DFT results

Crystal & Space group & Method & Result \\
\hline
Rb₂NiP₂ & Cmcm & r2SCAN with spin–orbit coupling & spin splitting of the valence band 0.00 meV; VB spin-splitting coefficient α 0.00 eV Å; SOC-induced conduction-band spin splitting 0.00 meV; conduction-band spin-splitting coefficient α 0.00 eV Å \\
TiSnGeO₆ & P3̄1c & r2SCAN with spin–orbit coupling & spin splitting of the valence band 0.00 meV; VB spin-splitting coefficient α 0.00 eV Å; SOC-induced conduction-band spin splitting 0.00 meV; conduction-band spin-splitting coefficient α 0.00 eV Å \\
C₈H₈ClCuN₂ & P1̄ & r2SCAN with spin–orbit coupling & spin splitting of the valence band 0.00 meV; VB spin-splitting coefficient α 0.00 eV Å; SOC-induced conduction-band spin splitting 0.00 meV; conduction-band spin-splitting coefficient α 0.00 eV Å \\
C10H15N3O4 & Pc & r2SCAN with spin–orbit coupling & spin splitting of the valence band 0.00 meV; SOC-induced conduction-band spin splitting 0.00 meV \\
Sr₃Th₂HfP₆ & C2/m & r2SCAN with spin–orbit coupling & spin splitting of the valence band 0.00 meV; VB spin-splitting coefficient α 0.00 eV Å; SOC-induced conduction-band spin splitting 0.00 meV; conduction-band spin-splitting coefficient α 0.00 eV Å \\
K₂TiSb₂Se₆ & C2/m & r2SCAN with spin–orbit coupling & spin splitting of the valence band 0.00 meV; VB spin-splitting coefficient α 0.00 eV Å; SOC-induced conduction-band spin splitting 0.00 meV; conduction-band spin-splitting coefficient α 0.00 eV Å \\
C₂H₅O₆P & P2₁/c & r2SCAN with spin–orbit coupling & spin splitting of the valence band 0.00 meV; VB spin-splitting coefficient α 0.00 eV Å; SOC-induced conduction-band spin splitting 0.00 meV; conduction-band spin-splitting coefficient α 0.00 eV Å \\
C₁₅H₁₃N₃ & P2₁ & r2SCAN with spin–orbit coupling & spin splitting of the valence band 0.00 meV; SOC-induced conduction-band spin splitting 0.00 meV \\
ScOBr & Pmmn & r2SCAN with spin–orbit coupling & spin splitting of the valence band 0.00 meV; VB spin-splitting coefficient α 0.00 eV Å; SOC-induced conduction-band spin splitting 0.00 meV; conduction-band spin-splitting coefficient α 0.00 eV Å \\
LaAgPoS & R-3m & r2SCAN with spin–orbit coupling & spin splitting of the valence band 0.00 meV; VB spin-splitting coefficient α 0.00 eV Å; SOC-induced conduction-band spin splitting 0.00 meV; conduction-band spin-splitting coefficient α 0.00 eV Å \\
Sn3O4 & P42/mbc & r2SCAN with spin–orbit coupling & spin splitting of the valence band 0.00 meV; VB spin-splitting coefficient α 0.00 eV Å; SOC-induced conduction-band spin splitting 0.00 meV; conduction-band spin-splitting coefficient α 0.00 eV Å \\
C₁₂H₁₀N₂O₅ & P1̄ & r2SCAN with spin–orbit coupling & spin splitting of the valence band 0.00 meV; VB spin-splitting coefficient α 0.00 eV Å; SOC-induced conduction-band spin splitting 0.00 meV; conduction-band spin-splitting coefficient α 0.00 eV Å \\
Na2WTe4O12 & C2/c & r2SCAN with spin–orbit coupling & spin splitting of the valence band 0.00 meV; VB spin-splitting coefficient α 0.00 eV Å; SOC-induced conduction-band spin splitting 0.00 meV; conduction-band spin-splitting coefficient α 0.00 eV Å \\
AsPO₅ & C2/c & r2SCAN with spin–orbit coupling & spin splitting of the valence band 0.00 meV; VB spin-splitting coefficient α 0.00 eV Å; SOC-induced conduction-band spin splitting 0.00 meV; conduction-band spin-splitting coefficient α 0.00 eV Å \\
Sr₃As₄S₉ & Pna2₁ & r2SCAN with spin–orbit coupling & spin splitting of the valence band 0.00 meV; SOC-induced conduction-band spin splitting 0.00 meV \\
Fr₂AgAlF₆ & Fm3̄m & r2SCAN with spin–orbit coupling & spin splitting of the valence band 0.00 meV; VB spin-splitting coefficient α 0.00 eV Å; SOC-induced conduction-band spin splitting 0.00 meV; conduction-band spin-splitting coefficient α 0.00 eV Å \\
GeSe & I4/m & r2SCAN with spin–orbit coupling & spin splitting of the valence band 0.00 meV; VB spin-splitting coefficient α 0.00 eV Å; SOC-induced conduction-band spin splitting 0.00 meV; conduction-band spin-splitting coefficient α 0.00 eV Å \\
AgSbOS & P2₁ & r2SCAN with spin–orbit coupling & spin splitting of the valence band 1 meV; SOC-induced conduction-band spin splitting 0.00 meV \\
C₅H₉Br₃O₂ & P2₁/m & r2SCAN with spin–orbit coupling & spin splitting of the valence band 0.00 meV; VB spin-splitting coefficient α 0.00 eV Å; SOC-induced conduction-band spin splitting 0.00 meV; conduction-band spin-splitting coefficient α 0.00 eV Å \\
titanium oxyfluoride & C222₁ & r2SCAN with spin–orbit coupling & spin splitting of the valence band 9 meV; SOC-induced conduction-band spin splitting 8 meV \\
Fr2LiLaBr6 & Fm-3m & r2SCAN with spin–orbit coupling & spin splitting of the valence band 0.00 meV; VB spin-splitting coefficient α 0.00 eV Å; SOC-induced conduction-band spin splitting 0.00 meV; conduction-band spin-splitting coefficient α 0.00 eV Å \\
Rb2LiAsO4 & Cmc21 & r2SCAN with spin–orbit coupling & spin splitting of the valence band 0.00 meV; SOC-induced conduction-band spin splitting 0.00 meV \\
Na₂USn₂S₆ & C2/m & r2SCAN with spin–orbit coupling & spin splitting of the valence band 0.00 meV; VB spin-splitting coefficient α 0.00 eV Å; SOC-induced conduction-band spin splitting 0.00 meV; conduction-band spin-splitting coefficient α 0.00 eV Å \\
BaAg₂SiO₄ & I4̄2m & r2SCAN with spin–orbit coupling & spin splitting of the valence band 0.00 meV; SOC-induced conduction-band spin splitting 0.00 meV \\